Computed values

We ran LDA on BaCO3 (space group C2/m) and found that its E − E(Pnma) is 35.13 meV per atom.
We ran MACE-MPA-0 (machine-learned potential) on rhombohedral FeBiO3 (space group R3c, #161) (remark: not the ground state) and found that its E − E(Pnma) is -9.34 meV per atom.
When rutile TiO2 is calculated with SevenNet-0 (machine-learned potential), the E − E(Pnma) is 20.99 meV per atom.
When PtSi (space group P63/mmc) is calculated with PBE (remark: doubtful: it includes the strain energy of another functional's geometry), the E − E(Pnma) is 92.45 meV per atom.
We ran LDA on cubic BiF3 (initial structure: P-43m) (remark: doubtful: it includes the strain energy of another functional's geometry) and found that its E − E(Pnma) is 190.6 meV per atom.
When TaLiO3 (space group P4/mbm, #127) is calculated with RPBE (remark: doubtful: it includes the strain energy of another functional's geometry), the E − E(Pnma) is -31.13 meV per atom.
When rock-salt SnSe (space group Fm-3m, #225) is calculated with SevenNet-0 (machine-learned potential) (remark: doubtful: it includes the strain energy of another functional's geometry), the E − E(Pnma) is 6.01 meV per atom.
When NiGe (space group P213) is calculated with r2SCAN (remark: doubtful: it includes the strain energy of another functional's geometry), the E − E(Pnma) is 179.1 meV per atom.
When CaCo2O4 (space group Cmcm) is calculated with LDA, the E − E(Pnma) is 125.8 meV per atom.
When anatase-type ZrO2 (space group I41/amd, #141) is calculated with r2SCAN, the E − E(Pnma) is -173.3 meV per atom.
When HfSi (space group P63/mmc, #194) is calculated with PET-OMat-S (machine-learned potential), the E − E(Pnma) is 661.8 meV per atom.
We ran optB88-vdW on IrS2 (space group Pa-3) (remark: doubtful: it includes the strain energy of another functional's geometry) and found that its E − E(Pnma) is 98.50 meV per atom.
We ran revPBE on LiCoPO4 (space group I-4) (remark: doubtful: it includes the strain energy of another functional's geometry) and found that its E − E(Pnma) is -71.93 meV per atom.
We ran PET-MAD-S 1.6+D3(BJ) (machine-learned potential) on KNO3 (space group Pmmn) (started as P21/c) and found that its E − E(Pnma) is 7.60 meV per atom.
We ran r2SCAN on IrSi (space group P63mc, #186) (remark: doubtful: it includes the strain energy of another functional's geometry) and found that its E − E(Pnma) is 567.2 meV per atom.
When CaF2 (space group Pmc21, #26) is calculated with PBE, the E − E(Pnma) is 129.9 meV per atom.